Mg₆S₂Te₃Se in Cm by DFT (r2SCAN) → incompressibility 44 GPa
NbS₂H in R3m by SOGGA (remark: doubtful: it includes the strain energy of another functional's geometry) → E_f -0.96 eV/atom
ScAgCuIn in F-43m by AM05 → E_f -0.31 eV/atom
GaAlB₂N₄ in Cm by SevenNet-l3i5 (machine-learned potential) → lowest Γ-point phonon frequency excluding acoustic modes (imaginary reported as negative) 187.6 cm-1
SiGeS₂Se₂ in P-3m1 by rVV10 → density of states within about 0.2 eV of the Fermi energy 0.226 states/eV per atom, VRH shear modulus G 17.45 GPa, Young's modulus E in the Hill approximation 45.61 GPa, elastic stiffness constant C11 119.1 GPa, elastic stiffness constant C12 53.60 GPa, elastic stiffness constant C13 13.53 GPa
Hf₂CrRh in P4/mmm by DFT (PBEsol) (remark: without LO-TO splitting) → highest phonon wavenumber at q = 0 (without LO–TO splitting) 244 cm-1
Nb₂FePtSn₂ in I-42d, (100) biaxial strain, ε = +1.5% by DFT (r2SCAN) → lowest Γ-point phonon frequency excluding acoustic modes (imaginary reported as negative) 92.17 cm-1
Ti2Ru3P2 in R3m by PET-OMat-S (machine-learned potential) (remark: without LO-TO splitting) → highest phonon wavenumber at q = 0 (without LO–TO splitting) 312 cm-1